Task: estimate the PBEsol on r²SCAN geometries result for one impact of a neutral 25 eV F atom on free monolayer of h-BN (incident along the normal, on a line that passes 0.71 Å from B at the top and 0.73 Å from N at the top, slab at 0 K) (remark: not checked against measurements; one trajectory, not a mean).
Answer: ΔE_final of the relaxed F-holding slab and everything that left it, at rest, relative to the untouched slab plus free F -2.10 eV

Task: estimate the RPBE on r²SCAN geometries result for one impact of a neutral 15 eV Ar atom on amorphous Al2O3 with fluorine, reconstructed (along the surface normal, aimed 0.1 Å off the outermost atom (F), line of flight 0.07 Å from F located 1.3 Å above the top and 0.98 Å from Al at the top, substrate at 0 K) (remark: not checked against measurements; one trajectory, not a mean; a learned potential made the glass).
Answer: lasting change in total energy on going from the undisturbed target and free incident particle to the relaxed target plus any departed particles at rest 1.25 eV

Task: estimate the PBEsol on r²SCAN geometries result for one impact of a neutral 25 eV Ar atom on Si(100)-(2×1), with one Cl on each dimer atom, after 6.8 exchanges per nm² of Cl for F (incident along the normal, on a line that passes 1.31 Å from Si 2.5 Å below the top and 0.63 Å from Si 3.8 Å below the top, slab at 0 K) (remark: not checked against measurements; not converged with the k-mesh; one trajectory, not a mean).
Answer: ΔE_final of the relaxed Ar-holding slab and everything that left it, at rest, relative to the untouched slab plus free Ar 6.85 eV

Task: estimate the PBEsol on r²SCAN geometries result for one impact of a neutral 50 eV Ar atom on non-crystalline SiO2 having 1.4 free OH groups per nm² of surface (tilted 30° from normal incidence, impact parameter 1.65 Å relative to O 0.6 Å under the top and 1.90 Å relative to Si 1.2 Å under the top, 0 K) (remark: not checked against measurements; one trajectory, not a mean; a learned potential made the glass).
Answer: lasting change in total energy on going from the undisturbed target and free incident particle to the relaxed target plus any departed particles at rest 4.58 eV

Task: estimate the r2SCAN meta-GGA result for one impact of a neutral 50 eV Ar atom on β-Si3N4(0001) with 6.0 F per nm² alongside 6.0 NH per nm² (perpendicular incidence, target point 0.1 Å from the highest Si, line 0.93 Å from F lying 1.1 Å above the top and 0.10 Å from Si lying 0.1 Å below the top, substrate at 0 K) (remark: not checked against measurements; one trajectory, not a mean).
Answer: lasting change in total energy on going from the undisturbed target and free incident particle to the relaxed target plus any departed particles at rest 4.19 eV

Q: What does r2SCAN meta-GGA give for one impact of a neutral 25 eV Ar atom on initially bare TiN(100), after adding 8.4 O per nm² (incident along the normal, aimed at a point 0.1 Å from the highest Ti atom, on a line that passes 0.10 Å from Ti at the top and 1.90 Å from O 0.2 Å above the top, slab at 0 K) (remark: not checked against measurements; one trajectory, not a mean)?
A: The lasting change in total energy on going from the undisturbed target and free incident particle to the relaxed target plus any departed particles at rest is 0.97 eV.

Q: What does r2SCAN meta-GGA give for one impact of a neutral 50 eV Ar atom on hydroxylated monoclinic HfO2(-111), with 2.3 terminal OH, 2.3 bridging OH and 2.3 H2O per nm² (incident along the normal, aimed at a point 0.1 Å from the highest Hf atom, on a line that passes 1.78 Å from O 1.0 Å below the top and 0.10 Å from Hf 2.1 Å below the top, slab at 0 K) (remark: not checked against measurements; the pseudopotentials make the closest collision's repulsion too high; one trajectory, not a mean; too near zero to tell its sign)?
A: The lasting change in total energy on going from the undisturbed target and free incident particle to the relaxed target plus any departed particles at rest is 0.09 eV.